Computed values

crystal & space group & system & method & remark & result \\
\hline
Cr1 Fe2 Pd2 & I4/mmm & - & PBEsol+SOC & doubtful & largest orbital moment on one atom, in size 0.064 μB \\
Ga1 Sb1 Ta6 & Pm-3 & - & PET-OMat-S (machine-learned potential) & - & volume 18.2 Å³ per atom \\
As4 Ge2 Mg1 Zn1 & I-4 & - & r2SCAN-L & - & mean electron effective mass 0.06 electron masses \\
As1 Ba1 Mg2 P1 & P3m1 & - & hybrid DFT (HSE06) & - & computed band gap 1.71 eV \\
Br1 Ca1 S2 Sb1 & C2/m & - & optB88-vdW & - & mean electron effective mass 0.39 electron masses \\
Mo3 N4 Nb1 Ti4 & I4mm & - & AM05 & - & density of states within about 0.4 eV of the Fermi level 0.554 states/eV per atom \\
Ir1 Ni1 W2 & Pmm2 & -1.5% [100] uniaxial strain & DFT (r2SCAN) & - & density of states within about 0.2 eV of the Fermi level 0.620 states/eV per atom; mean Fermi velocity 4.406 10⁵ m/s; energy relative to the unstrained cell 4.850 meV/atom; uniaxial stress, positive in tension -7.548 GPa \\
Al3 Ga2 Pt1 Sc3 & P-62m & - & DFT (r2SCAN) & - & resistivity from phonons at 300 K (in the basal plane) 41.39 μΩ cm; resistivity from phonons at 300 K (along c) 20.28 μΩ cm; electron-phonon coupling constant λ 0.160; electrons' mean free path at 300 K 12.73 nm \\
As2 C1 V2 & C2/m & - & r2SCAN+D3(BJ) & - & density of states within about 0.4 eV of the Fermi level 0.592 states/eV per atom \\
Mn1 Ni2 & C2/m & - & BEEF-vdW & not the ground state & net magnetic moment 1.55 μB per atom \\
YScInN3 & P2/m & - & MACE-MPA-0 (machine-learned potential) & - & shear modulus (Hill average) 99.68 GPa; Young's modulus (Hill average) 249.1 GPa; Poisson's ratio (Hill average) 0.249; longitudinal speed of sound in a polycrystal 6.987 km/s; transverse speed of sound in a polycrystal 4.038 km/s; elastic Debye temperature 565.3 K \\
C1 Nb2 & P-3m1 & - & hybrid DFT (HSE06) & - & density of states within about 0.4 eV of the Fermi level 0.274 states/eV per atom \\
Al2 Ga2 S2 Se3 Te1 & P1 & - & DFT (PBEsol) & - & volume 24.7 Å³ per atom \\
Au1 Ba2 F1 O2 & R-3m & - & PBEsol+D3 & - & formation energy -2.45 eV per atom \\
Ba2 Lu2 O5 & P4/mmm & +3% (001) biaxial strain & DSH+SOC & - & computed smallest direct gap 4.702 eV \\
Ag3 Au1 Ba4 Sb4 & C2 & - & MS-PBEl & - & density of states within about 0.4 eV of the Fermi level 0.167 states/eV per atom \\